Within ωB97M-V//ωB97X-D3(BJ), the gas-phase dissociative ionization e⁻ + ZnMe(CF3) → ZnMe + CF3⁺ + 2 e⁻ (remark: not checked against measurements) is found to have a thermochemical threshold energy at 0 K of 12.20 eV.
Within r²SCAN, Al substituting for Ni at the Σ7 (321)[-111] symmetric tilt grain boundary in CsCl-type NiAl (one antisite atom per 0.92 nm²) (remark: not checked against measurements) is found to have a Rice-Wang change in the work of separation per antisite atom (negative if embrittling) (antisite atom at its most stable site on either fracture surface) of -0.53 eV, a change in the work of separation per area (antisite atom at its most stable site on either fracture surface) of -0.09 J/m² and a free-surface segregation energy from a substitutional site in bulk NiAl (negative if bound) (antisite atom at its most stable site on either fracture surface) of -1.42 eV.